- Li₄InOsO₆ (C2, #5): r²SCAN electron band mass 5.60 m_e
- AuAlTe₂ (P4₂/m, #84): r²SCAN+rVV10 electron band mass 0.88 m_e
- SrZn₂As₂ (I4/mmm, #139): r²SCAN electron band mass 0.26 m_e
- Cs2Rb2Sb2O5 (Cm): r²SCAN+rVV10 electron band mass 1.60 m_e
- MgFeBr₄ (C2/m, #12): r²SCAN+U+rVV10 electron band mass 2.10 m_e
- Am₂ReO₅ (I4/m, #87): r²SCAN electron band mass 1.40 m_e
- AlGeTe (R-3m): r²SCAN+rVV10 electron band mass 0.10 m_e
- Ag₃PS₃ (C2/c, #15): r²SCAN electron band mass 0.83 m_e
- TiP₄O₁₂ (C2/c, #15): r²SCAN electron band mass 16.00 m_e
- Ac₂FeN₃ (Immm, #71): r²SCAN electron band mass 0.50 m_e
- Tl₂IrF₆ (P3̄m1, #164): r²SCAN electron band mass 42.00 m_e
- TlHg₂UCl₆ (Fm3̄m, #225): r²SCAN+U electron band mass 23.00 m_e
- K₆HBr₃Cl₂ (C2/m, #12): r²SCAN+rVV10 electron band mass 1.30 m_e
- Rb₆I₂BrCl₃ (C2/m, #12): r²SCAN+rVV10 electron band mass 0.40 m_e
- CaRhIrO₆ (P3̄1c, #163): r²SCAN electron band mass 5.60 m_e
- Pr₃ReO₈ (P2₁/c, #14): r²SCAN electron band mass 3.10 m_e